Computed values

compound, space group, case, method, remark, result, measured
ZnSnO2, "P4mm, no. 99", -, rev-vdW-DF2, -, direction-averaged hole mass m_h (harmonic mean) 0.907 m_e, -
GaAl2Sb3, "P3m1, no. 156", -, GLLB-SC, -, direction-averaged hole mass m_h (harmonic mean) 0.121 m_e, -
La2FeAlO6, "R-3, no. 148", "uniaxial strain ∥ [1-100]: +2.4%, transverse dimensions constant", PBEsol, doubtful, direction-averaged hole mass m_h (harmonic mean) 2.041 m_e, -
ScAlSi2O7, C2, -, LDA, doubtful, direction-averaged hole mass m_h (harmonic mean) 2.671 m_e, -
Pb4S2SeTe, "Pm, no. 6", -, rev-vdW-DF2, doubtful, direction-averaged hole mass m_h (harmonic mean) 0.299 m_e, -
HfTi3O8, "Immm, no. 71", "+3.6% (001) biaxial strain, out-of-plane dimension fixed", r2SCAN, -, direction-averaged hole mass m_h (harmonic mean) 2.205 m_e; average in-plane stress (σ_xx + σ_yy)/2 (tensile > 0) 19.83 GPa, -
Sr2HfTiO6, P4/mmm, at 10 GPa, PBE, doubtful, direction-averaged hole mass m_h (harmonic mean) 1.233 m_e, -
InB2N3, Cmcm, -, TPSS, -, direction-averaged hole mass m_h (harmonic mean) 0.561 m_e, -
In3GaSe3S, -, "2D form, under an in-plane biaxial strain of +2.4%", r2SCAN, -, direction-averaged hole mass m_h (harmonic mean) 2.512 m_e, -
In3ScO6, "R3, no. 146", same cell size and shape as In3AlO6, PBE, doubtful, direction-averaged hole mass m_h (harmonic mean) 1.911 m_e, -
CaCdF4, R-3m, +2.25% biaxial strain in the (10-10) plane, LDA, doubtful, direction-averaged hole mass m_h (harmonic mean) 3.659 m_e, -
Sr2MnO4, "I4/mmm, no. 139", "uniaxial strain ∥ [110]: +2%, transverse dimensions constant", PBEsol, -, direction-averaged hole mass m_h (harmonic mean) 1.983 m_e; maximum local spin moment 2.557 μB; strain energy E_s 3.631 meV atom⁻¹; applied uniaxial stress (σ > 0 for tension) 4.890 GPa, "unstrained Sr2MnO4 (K2NiF4 type, I4/mmm): ordered moment 2.42 μB (for Mn, along c, neutron diffraction)"
Pb3In2O5F2, "I4/mmm, no. 139", -, r2SCAN, -, direction-averaged hole mass m_h (harmonic mean) 0.776 m_e, -
strontium orthovanadate, "R-3m, no. 166", -, PBEsol, doubtful, direction-averaged hole mass m_h (harmonic mean) 2.016 m_e, -
CaBaO4, "P2_1/c, no. 14", -, r2SCAN+D4, -, direction-averaged hole mass m_h (harmonic mean) 1.312 m_e, -
K2AgTaS4, "Fddd, no. 70", -, PBE, -, direction-averaged hole mass m_h (harmonic mean) 1.476 m_e, -